DFT results

DFT-PBE run on Tl3PBr6 [Fm-3m], at 1 GPa finished: lattice constant a = 11.11 Å, density = 5.446 g/cm³, mean distance to the nearest neighbour = 2.877 Å